Computed values

We ran optB86b-vdW on r²SCAN geometries on solute Co atoms in W (wolfram) in Pm-3n (remark: the same calculation in r2SCAN missed its lab check on differences between solutes) and found that its equilibrium activation energy for diffusion by the vacancy mechanism, relative to its most stable site is 6.30 eV.

We ran optB86b-vdW on r²SCAN geometries on solute Nb atoms in Mo (molybdenum) in Im-3m (remark: the same calculation in r2SCAN missed its lab check on differences between solutes) and found that its equilibrium activation energy for diffusion by the vacancy mechanism, relative to its most stable site is 4.12 eV.

When dissolved Fe in Cu in Fm-3m is calculated with RPBE on r²SCAN geometries (remark: the same calculation in r2SCAN missed its lab check on differences between solutes), the equilibrium activation energy for diffusion by the vacancy mechanism, relative to its most stable site is 1.68 eV.

We ran DFT (r2SCAN) on solute Li atoms in Ir (iridium) in Fm-3m (remark: this method missed its lab check on differences between solutes) and found that its equilibrium activation energy for diffusion by the vacancy mechanism, relative to its most stable site is 4.12 eV.

When dissolved Si in Rh in Fm-3m is calculated with PBEsol on r²SCAN geometries (remark: the same calculation in r2SCAN missed its lab check on differences between solutes), the equilibrium activation energy for diffusion by the vacancy mechanism, relative to its most stable site is 3.35 eV.

When dissolved Ti in Re in P63/mmc is calculated with RPBE on r²SCAN geometries (remark: the same calculation in r2SCAN missed its lab check on differences between solutes), the equilibrium activation energy for diffusion by the vacancy mechanism, relative to its most stable site is 4.48 eV.